Simulation summary

Crystal	Symmetry	System	Functional	Remark	Surface energy per unit area [J/m2]
(120) Zn2Be3Si5N10 surface	Pc	-	r2SCAN	-	2.32
Sc5Si2Sb2	Cmce	(100) surface	r2SCAN	-	0.70
(11-20) Ge4TeSe3 surface	P3m1	-	r2SCAN	-	0.33
(110) HfSn2O4 surface	P4_2/mbc	-	r2SCAN+rVV10	-	0.48
(100) Gd2MgGeO6 surface	P2_1/c	-	r2SCAN	-	1.53
Cs3SbS4	Pnma	(110) surface	r2SCAN+rVV10	-	0.28
(10-17) TlMg13Te7Se7 surface	R3	-	r2SCAN	may be polar	0.46
(010) HgBe2Te3 surface	Pmn2_1	-	r2SCAN+rVV10	-	0.29
MgAl6SiAs8	P-421m	(110) surface	r2SCAN	-	0.82
Zr3Si	P42/n	(110) surface	r2SCAN	-	1.83
(210) Ir2HfIn surface	Fm-3m	-	PBEsol	-	1.87
Cd2Ta2O7 (cadmium pyrotantalate)	Fd-3m	(110) slab	r2SCAN	-	1.57